According to PBEsol on r2SCAN geometries, Li migration by the vacancy mechanism in AuAl2 (space group Fm-3m) (on Al's site, paired with a vacancy of Al, rich limits set by the pure elements or spontaneous vacancies, ignoring other compounds) (remark: the same calculation in r2SCAN missed its lab check; diffusion in real samples may be far faster) has an activation energy of diffusion with equilibrium vacancies, Au-rich of 2.18 eV and an activation energy of diffusion with equilibrium vacancies, Al-rich of 2.86 eV.
At the HSE06 ΔSCF level, an O atom (bonded to 1 H at 1.05 Å, 1 Ga at 1.87 Å and 1 In at 2.14 Å; bonded to the added H; 5.9 Å into the amorphous In3GaZn2O8 from the interface) at interstitial H (charge +1; 6.2 Å into the amorphous In3GaZn2O8 from the interface) in a stack of amorphous In₃GaZn₂O₈ with an amorphous HfO₂ overlayer (remark: atoms' shifts narrowly missed their lab check; one small model of the interface) shows an O 1s core-level shift with respect to the mean binding energy in the interior of a-In₃GaZn₂O₈ without the defect of 1.37 eV.
At the DD-r2SCAN level, a substitutional N impurity at the O site (NO) in hexagonal lanthanum oxide (total magnetic moment 1 μB for q = +6 and 0 μB for q = +5, metastable configuration at q = +5) (remark: it has rearranged away from the named sites; one charge is never the lowest (negative U); an unsure charge correction; the host itself traps this carrier about as well) shows a transition level ε(+5/+6) measured from the VBM of 0.82 eV and a transition level ε(+5/+6) measured down from the CBM of 5.21 eV.
According to harmonic transition-state theory on rev-vdW-DF2, CHNH₂* → CHNH* + H* on Al/Cu-terminated η2-CuAl(001) (axes b < c < a) (remark: this method missed its lab check on barriers) has a 200 °C forward rate constant, log10(k/s⁻¹) of 4.7, a 300 °C forward rate constant, log10(k/s⁻¹) of 6.2, a 400 °C forward rate constant, log10(k/s⁻¹) of 7.3 and a log10 k_b (s⁻¹ per site, unit coverages) at 300 °C of 3.0.
At the PBE0-D3(BJ)//ωB97X-D3(BJ) level, the gas-phase dissociation LaCl3(PMe3) → LaCl2(PMe3) + Cl (remark: not checked against measurements) shows a bond strength (BDE, 0 K) of 5.55 eV.
At the r2SCAN-D4/SMD//B3LYP-D4 level, Si-O bond rupture in Si(OH)₂F-OH by HF accompanied by H₃PO₄ in aqueous solution (microsolvated by 3 additional H2O, c(preassociated etchant) = 1 mol/L, associative path) (remark: this method missed its lab check; in ωB97M-V/SMD it lies below a neighboring minimum, so is no barrier from that side) shows a TS2 free energy referenced to the free reactants (H-transfer step, T = 25 °C) of 11.3 kJ/mol.
According to r2SCAN on r2SCAN+rVV10 geometries, a free-standing (001) film of 6 cation layers cut from monoclinic (P21/c) Hf0.5Zr0.5O2 (Hf and Zr in alternate planes, 2×1 cell, bare, doped with 1 Ta for Hf and 1 N for O per 53 Å² cell, dopants in the second cation layer at the face with the lower vacuum level before doping) (remark: the same calculation in r2SCAN+rVV10 missed its lab check) has an E_seg, energy with the dopant at the segregated site minus that with it at the film center of -0.081 eV per Ta.
At the PBEsol (partly with r2SCAN force constants) + T-matrix level, Ti on Al's site in AlSb (space group F-43m) (charge -1, 2 unpaired electrons) (remark: not checked against measurements; the defect's scattering is probably a little low; a charged defect's resonance can depend on the cell's size; leaves out scattering by the defect's spin or reorientation) shows a first (lowest) phonon-scattering resonance frequency, from phase shifts, whether sharp or broad of 1.7 THz.
At the r2SCAN molecular dynamics level, the recoil ejection of MoCl2 from the surface of initially clean Mo(110) with 7.2 Cl atoms added per nm² (recoil of 9.827 eV along the outward normal given to the entire MoCl₂ group with the ligands it shares with neighbours, 10 Mo–Mo and 4 Cl–Mo surface bonds, Mo 1.90 Å beneath the top atom, cell area 0.84 nm², 0 K, one trajectory) shows a local moment μ(MoCl₂) (within atomic spheres, t = 190.78 fs) of 1.52 μB and a local moment μ(MoCl₂) (within atomic spheres, t = 257.76 fs) of 1.67 μB.
According to harmonic transition-state theory on r2SCAN+rVV10//rev-vdW-DF2, WOF₄(ads) → WOF₃(ads) + F(ads) on tetragonal WSi₂(112) (Si termination, F precoverage 14.5 nm⁻²) (supercell area of 1.24 nm²) (remark: the same calculation in rev-vdW-DF2 missed its lab check on clean surfaces' barriers; the layer has a lower arrangement that the search missed; the surface itself rearranges; the layer rearranges into a higher form than its reference, and a lower one may exist; may include a further rebuilding of the surface; may be too fast, as any rise to the separated fragments isn't counted) has a log10 γ (reaction probability per gas-phase collision with the surface, no blocking by the layer, 300 °C) of -16.6.
At the PBE0-D3(BJ)/SMD//B3LYP-D4 level, the aqueous cleavage of the Ge-Si bond of GeH2-Si on an edge of a ten-atom cage cut from silicon and capped with H, as on a (100) face, with Si elsewhere (a cluster model of SiGe) by HF2⁻ (1 M etchant, +3 explicit H2O, direct reaction, no adduct formed) (remark: this method missed its lab check; ωB97M-V's barriers for Ge and SiGe are far above those from measured etch rates) shows a Gibbs energy of activation at 25 °C taken as the largest increase from the reactants or any preceding minimum of 165.7 kJ/mol and a per-bond log10 TST rate (rate in s⁻¹) for 1 M etchant at T = 25 °C of -16.2.
According to r2SCAN, Cd on Ga's site at the Sb core of the 30° Shockley partial in GaSb (space group F-43m) (Burgers vector 1/6⟨112⟩, line along ⟨110⟩, glide plane (111), core structure: glide set, with its core atoms paired along the line, one defect per 17.3 Å of line) (remark: this method missed its lab check in Si; includes the potential of a charged line, which depends on the cell) has a defect–dislocation binding energy for q = -1, positive for attraction of 0.42 eV.
At the r2SCAN+rVV10 level, the reaction Hf-O + H2 → Hf-H + H-O of one molecule with one Hf-O bond in amorphous Hf2Si2O5N2 (at one 2.17 Å bond picked as typical, with the attacked Hf bonded to 6 O and 1 N, and the leaving O to 1 Si and 2 Hf at angles of 98° and 121° to the bond) (remark: this method missed its lab check on reaction energies; a learned potential made the glass; other bonds change too; the search is unsure in glasses with a metal; the attacked bond doesn't fully break) shows an energy of the product minus that of the free molecule plus the empty glass of 1.75 eV.
According to r2SCAN + T-matrix and Boltzmann transport, a vacancy on Zn's site in zinc telluride (defects of charge -2 at 1 × 10²⁰ cm⁻³, no scattering by free electrons or holes) (remark: this method missed its lab check on dopants that give free carriers; the defect's scattering is probably a little low; a lower structure may have been missed; this charge state may not be the stable one) has a lattice thermal conductivity suppression (1 − κ_L/κ_L,0) at 300 K of 44 % and an added lattice thermal resistivity Δ(1/κ_L) at 300 K of 43 m K/kW.
According to HSE06-D3(BJ)//r2SCAN+rVV10 with a ωB97M-V cluster correction, the reaction GeH3SiH3(g) + H* → GeH3* + SiH4(g) (exchange with a surface group; the molecule's Ge atom gives one of its own H atoms to the leaving group, and takes the surface's) at a surface Ge atom next to Si on (2×1) phase of H-capped Si(001) (cell area 2.36 nm²) (remark: not checked against measurements) has a binding energy of the reactant to the surface (negative if bound) of -0.50 eV, a ΔE from infinitely separated reactants to infinitely separated products of -0.51 eV, a net energy change for adsorption plus surface reaction, starting from separated reactants and excluding product desorption of -0.80 eV and a desorption energy of the gas-phase product of 0.29 eV.
According to r2SCAN-D4/SMD//B3LYP-D4 with no outer waters, the aqueous equilibrium [Sb(OH)₆]⁻ + C₆H₆O₂ ⇌ [Sb(C₆H₄O₂)(OH)₄]⁻ + 2 H₂O (ligand, in any protonation state: catecholate) (remark: not checked against measurements, and ωB97M-V/SMD's mean absolute error on binding constants is 9.3 log units) has a log10(K_eq) at T = 25 °C of 7.1.
According to HSE06 on r2SCAN geometries, an O atom (bonded to 2 In and 2 Zn; 2.67 Å from the defect) at an O vacancy holding two H (charge +2; as one H on metal and a hydroxyl; the missing O was bonded to 3 In and 1 Zn; nearest metals In at 2.0 Å, Zn at 2.3 Å, In at 2.4 Å, In at 2.8 Å and Zn at 2.8 Å) in a-InGaZnO (In:Ga:Zn = 2:1:3) (remark: such values missed their lab check; a learned potential made the glass) has a NQCC C_Q for ¹⁷O of -2.48 MHz.
At the DD-PBE0 on HSE06 geometries level, a N–vacancy defect pair (NO–VO) in magnesium oxide (charge 0, spin 1/2, about C2v symmetry, nucleus: O with 6 Mg at 2.08 to 2.14 Å, 2.08 Å from the atom with the most spin, mean of 2 alike) shows a ¹⁷O hyperfine coupling (A_xx + A_yy + A_zz)/3 of -14.7 MHz, an anisotropic part b of the ¹⁷O hyperfine interaction (A∥ = a_iso + 2b) of -2.83 MHz, a quadrupolar coupling constant χ of oxygen-17 of -0.56 MHz and a N↑ − N↓ in the atom's Voronoi cell of 0.018 electrons.
At the TASK on r2SCAN geometries level, I-doped wurtzite CdS (P6₃mc) with I on 1.39% of the S sites (2.8×10²⁰ cm⁻³) (periodic doping, neutral charge state, lattice vectors held at pristine r2SCAN+rVV10 values, SOC off) (remark: not checked against measurements) shows a free electrons per dopant of 1.
According to r2SCAN+rVV10, the (213̄0)-plane 180° domain wall of wz-CuBr (stepped IDB* (a kink each 2½ cells), propagating through movement of those kinks, under -3% c-plane biaxial strain) (remark: not checked against measurements) has a ΔP (across the wall) of 69.3 μC/cm2.
According to HSE06, the oxygen interstitial (O_i) in the vicinity of the SiO₂–4H-SiC(112̄0) interface (1.4 Å into the 4H-SiC from interface 1, bonded to 2 Si at charge +2, bonded to 3 Si at charge -2) (remark: one site in one model; one charge is only metastable; includes a wider rearrangement of the stack; its rebonding leaves an atom further out short of a bond; the defect moves or rebonds away from this site; this method missed its lab check) has a ΔQ (+2/+1) of 1.5 amu^½ Å.
According to r2SCAN+rVV10, Ge dangling bond back-bonded to two Ge and one O near the SiO₂/Ge(001) interface (0.6 Å into the Ge from interface 1, total charge 0, reaction: Ge• + H2 → Ge-H + H) (remark: one path at one site in one model; not checked against measurements) has a total-energy change from separated reactants to separated products of 1.48 eV.
At the binary-encounter-Bethe (BEB) theory on G0W0 levels//ωB97X-D3(BJ) level, gaseous CHF2Cl (name: chlorodifluoromethane) (remark: this method missed its lab check) shows a σ_max (total electron-impact ionization) of 7.36 Å².
According to r2SCAN, a substitutional Na impurity at the Ga site (NaGa) in monoclinic gallium oxide (6-fold O-coordinated Ga site, mean distance 2.00 Å, total magnetic moment 1 μB for q = +1 and 0 μB for q = 0) (remark: the spin is unsure; such barriers missed their lab check, and real ones can be far lower) has a height of the crossing point above the initial-state minimum in the configuration coordinate diagram, electron capture at q = +1 of 1.41 eV.
According to HISS, P on Si's site near the interface of Si2N2O on Si(001) (3.5 Å into the Si from interface 1) (remark: one site in one model; shallow levels aren't counted; includes a wider rearrangement of the stack) has an equilibrium charge state for any Fermi level position in the Si gap of 1 e.
At the rev-vdW-DF2//r2SCAN+rVV10 level, the reaction OH* → O* + H* (ligand's decomposition on a metal; following H2O → OH* + H) on bare Al(111) surface (1.10 nm² supercell) (remark: not checked against measurements) shows a reaction energy, E(products) − E(reactants) of -0.54 eV and a reaction energy for forming the product at the most favourable site found of -0.90 eV.
At the r2SCAN level, an O atom (bonded to 1 In and 2 Ga; 3.92 Å from the defect) at an O vacancy holding one H (charge -1; as H on metal; the missing O was bonded to 1 In and 2 Ga; nearest metals In at 1.8 Å, Ga at 2.0 Å, Ga at 2.2 Å, Ga at 3.3 Å and Ga at 3.5 Å) in a-InGaO (In:Ga = 1:5) (remark: not checked against measurements; a learned potential made the glass; metals trap two of the electrons, and in HSE06 such forms are almost never as stable as charge +1; without the cell's charged background, about 0.2 eV higher per unit of positive charge; with the core hole its sign may differ) shows an initial-state ΔBE(O 1s) vs. the O mean in the defect-free film of 0.47 eV and an initial-state ΔBE(O 1s) vs. the same atom without the defect of -0.18 eV.
At the LAK on r2SCAN geometries level, a Zn atom (bonded to 4 O; 2.33 Å from the defect) at an O vacancy with one H 3.4 Å away (charge -1; as H on metal; the missing O was bonded to 1 In, 1 Ga and 2 Zn; the metals nearest to the vacant site are In at 1.4 Å, In at 2.1 Å, In at 2.1 Å, Zn at 3.0 Å and Ga at 3.4 Å) in a-InGaZnO (In:Ga:Zn = 4:2:3) (remark: such values missed their lab check; a learned potential made the glass; metals trap two of the electrons, and in HSE06 such forms are almost never as stable as charge +1) shows a ⁶⁷Zn NQCC (C_Q) of 32.5 MHz.
According to TASK, near-interface oxygen vacancy in a-SiO₂/a-InGaZnO₄, structural model 2 (3.2 Å into the a-InGaZnO₄ from interface 1) (remark: one site in one model; the glass itself may hold the carrier; the defect moves or rebonds away from this site; a lower state of another sort isn't counted; an unsure charge correction; a lower structure may be missing; the same calculation in HSE06 missed its lab check) has a +2/0 trap level above the valence band edge of amorphous InGaZnO₄ of 2.14 eV.
According to LAK on r2SCAN geometries, a Zn atom (bonded to 4 O at 1.93 to 2.10 Å) in a-InZnO (In:Zn = 1:3) (quenched, defect-free, sample ID 6) (remark: such values missed their lab check; a learned potential made the glass) has a ⁶⁷Zn NQCC (C_Q) of 22.6 MHz.
According to r2SCAN, hexagonal tungsten carbide (space group #187) (WC structure, under uniaxial compressive stress along [101̄0]) has a tensile modulus at low strain of 642 GPa.
At the r2SCAN on r2SCAN+rVV10 geometries level, a Br atom (bonded to Ti, and to Ti of the surface; one of 4 alike) of intact adsorbed TiBr4 on bare TiN(100) (coverage 0.86 per nm²) shows a Bader atomic charge q(Br) in the electronic ground state of -0.64 e, a final-state partial charge on Br from Bader analysis, including the charge of the core hole of -0.03 e and a Bader electrons gained by the adsorbate upon core-hole creation (overestimates the charge transfer) of 0.64.